When Pt<sub>3</sub>Ag<sub>2</sub> (space group No. 36) is calculated with DFT-r2SCAN, the ρ is 16.62 g/cc, the atomisation energy per atom is 4.59 eV per atom and the DOS at the Fermi level is 0.629 per eV per atom.
When the (11-20) surface of SnTa<sub>4</sub>O<sub>11</sub> (space group No. 182) is calculated with DFT-r2SCAN, the E<sub>vac</sub> − E<sub>VBM</sub> is 7.1 eV.
When Be<sub>2</sub>TeSe (space group No. 33) (carriers: holes) is calculated with HSE06 with spin-orbit coupling where it matters, averaged at 300 K, over all directions, the average effective mass of holes with the HSE06 hybrid functional is 0.52 m₀.
When GeS (space group P21/c) is calculated with r2SCAN+rVV10, the magnetization M is 0.0 Bohr magnetons per atom.